We ran Stillinger-Weber (force field) on HgZn3S2Se2 [Pmm2] and found that its K_0 is 75 GPa. When indium aluminum sulfide (InAlS3) [No. 155] is calculated with PBE, the K_0 is 83 GPa. When strontium zirconium titanium oxide (Sr2ZrTiO6) [No. 38] is calculated with SevenNet-l3i5+D3(BJ) (machine-learned potential), the K_0 is 134 GPa. When Cu2SnBi [P-6m2] is calculated with PET-OMat-S (machine-learned potential), the K_0 is 73 GPa. When GaBN2 [No. 156] is calculated with PET-OMAD-S (machine-learned potential), the K_0 is 241 GPa. When B4P2AsSb [No. 8] is calculated with MACE-MPA-0 (machine-learned potential), the K_0 is 152 GPa. We ran SevenNet-l3i5 (machine-learned potential) on PdIr3Ge2Si2 [Pm] and found that its K_0 is 153 GPa. When HgZnS2 [P3m1] is calculated with PET-OMAD-S+D3(BJ) (machine-learned potential), the K_0 is 70 GPa.